DFT results

loss of one Cl atom from adsorbed AlCl₂ to the Al/Ni-terminated NiAl(110) surface, leaving AlCl* and Cl* by harmonic transition-state theory on rev-vdW-DF2 (remark: this method missed its lab check on barriers; the saddle has no imaginary mode on a rigid slab) -> log10 k_fwd (s⁻¹) at 200 °C 7.8, log10 k_fwd (s⁻¹) at 300 °C 8.6, log10 k_fwd (s⁻¹) at 400 °C 9.2, 300 °C reverse rate constant per site at unit coverages, log10(k/s⁻¹) 12.2
loss of one Cl atom from adsorbed SiCl₃F to the Ni/Si-terminated NiSi(111) surface, leaving SiCl₂F* and Cl* by harmonic transition-state theory on rev-vdW-DF2 (remark: this method missed its lab check on barriers) -> log10 k_fwd (s⁻¹) at 200 °C 6.4, log10 k_fwd (s⁻¹) at 300 °C 7.4, log10 k_fwd (s⁻¹) at 400 °C 8.2, 300 °C reverse rate constant per site at unit coverages, log10(k/s⁻¹) -4.9, log10 of the reaction probability per incident gas molecule at 300 °C -5.6
CH₃C(CH)(CH₃)N* → CH₃C(CH)CH₃* + N* on the Si-terminated (10-11) surface of hexagonal MoSi₂ by harmonic transition-state theory on RPBE//rev-vdW-DF2 -> log10 k_fwd (s⁻¹) at 200 °C 6.0, log10 k_fwd (s⁻¹) at 300 °C 7.4, log10 k_fwd (s⁻¹) at 400 °C 8.4, 300 °C reverse rate constant per site at unit coverages, log10(k/s⁻¹) 7.6
CCHCHCHCO* → CHCHCHC* + CO* on Rh(111) by harmonic transition-state theory on RPBE//rev-vdW-DF2 -> log10 k_fwd (s⁻¹) at 200 °C 8.6, log10 k_fwd (s⁻¹) at 300 °C 9.5, log10 k_fwd (s⁻¹) at 400 °C 10.1, 300 °C reverse rate constant per site at unit coverages, log10(k/s⁻¹) 1.1